Computed values

CuYSe2 [P3m1, #156] / RPA@r2SCAN / E_form -1.45 eV atom⁻¹
barium aluminum niobate (Ba2AlNbO6) [Fm-3m, #225] / HSE06 / calculated VBM–CBM gap 4.60 eV
Pb2HgI4 [C2/m, #12] / r2SCAN / highest phonon frequency at q = 0 for the cell used in the calculation 113.9 cm⁻¹
barium zinc oxide (BaZnO2) [P3121, #152], -1.2% uniaxial deformation along [0001] / EV93 / calculated VBM–CBM gap 2.92 eV
YRu2P2 [I4/mmm] / r2SCAN / density of states N(E) averaged over approximately EF ± 0.2 eV 0.345 states/eV per atom / isotropically averaged Drude plasma energy 4.339 eV / intraband plasma frequency ωp (E ∥ ab) 3.720 eV / ħω_p,c 5.367 eV / ⟨ρλ⟩ (orientational average) 15.65 10⁻¹⁶ Ω m² / in-plane ρλ product 19.53 10⁻¹⁶ Ω m²
SnBa2Ge [C2, #5] / HISS / cell volume per atom 36.3 A^3/atom
BeCN2 [I-4m2, #119] / optB86b-vdW / lowest zone-center optical phonon frequency (negative if imaginary) 357.8 cm⁻¹
Li2RbSb [Fm-3m, #225] / PBEsol / cell volume per atom 24.5 A^3/atom
beta-silver tetraiodocadmate [I-42m, #121], biaxially strained by -1.2% in the (100) plane / PET-OMat-S (machine-learned potential) (remark: without LO-TO splitting) / top zone-centre optical mode 135 cm⁻¹
HgBaSe2 [Amm2, #38], uniaxially strained by +2% along [100], zero transverse strain / r2SCAN / mean nearest-neighbor separation 2.750 Å / shortest bond length from Se to its first coordination sphere 2.481 Å / longest Se bond length in the first coordination shell 2.667 Å
Cd2BaRb2O4 [C2/m, #12] / r2SCAN / lowest zone-center optical phonon frequency (negative if imaginary) 57.64 cm⁻¹
TiCoSi [P-62m] / OFR2 / density of states N(E) averaged over approximately EF ± 0.2 eV 0.684 states/eV per atom
TlGeI3 [R-3, #148], lattice parameters set to TlSnI3 values / r2SCAN / lowest zone-center optical phonon frequency (negative if imaginary) 12.66 cm⁻¹
PbSi2Ge [Cm] / r2SCAN / highest phonon frequency at q = 0 for the cell used in the calculation 449.6 cm⁻¹ / alloy formation enthalpy from the C2/m parent compounds PbSi3 and PbGe3 8.662 meV atom⁻¹
B4PAsSb2 [Pmm2, #25] / r2SCAN / E_form 0.11 eV atom⁻¹
Nb2MoCo [P4/mmm] / PBEsol (remark: without LO-TO splitting) / top zone-centre optical mode 242 cm⁻¹